Computed values

| formula | case | method | minimum Co_ads–Co_surf bond length [Å] |
|---|---|---|---|
| CoCp(CO)2 adsorbed on bare Co(0001) | molecular adsorption, coverage 1.19 nm⁻² | rev-vdW-DF2 | 2.47 |